Task: estimate the r2SCAN ΔSCF result for a defect pair of a Si dopant on a La site and a H interstitial in A-type lanthanum oxide (charge 0, atom: Si with 4 O at 1.65 to 1.68 Å, part of the defect) (remark: such values missed their lab check; the frozen core may make Si's shifts 10 to 20% too large).
Answer: Si 2p core-level binding energy shift relative to substitutional Si on the La site in charge state +1 -0.05 eV, initial-state term of ΔE$_B$(Si 2p) (reference: Si on the La site, defect charge +1) -0.04 eV and final-state component of the Si 2p CLS (vs. Si_La with q = +1) -0.01 eV

Task: estimate the HSE06 ΔSCF result for a Si atom (bonded to 3 O at 1.62 to 1.65 Å and 1 Si at 2.36 Å; 1.2 Å from the defect's centre; 5.0 Å into the amorphous SiO2 from the interface at the N face (000-1) of GaN) at an O vacancy (charge 0; 4.1 Å into the amorphous SiO2 from the interface at the N face (000-1) of GaN) in a stack of SiO$_2$/GaN structure with polar interfaces (remark: atoms' shifts narrowly missed their lab check; one small model of the interface; the frozen core made Si's shifts 12% too large in test molecules).
Answer: Si 2p BE shift vs. the same atom without the defect -0.74 eV